Simulation summary

| formula | space group | system | functional | calculated band gap [eV] |
|---|---|---|---|---|
| CoAg3Zn4(110) slab | P4/mmm | d_slab = 8.0 Å | r²SCAN | 0.00 |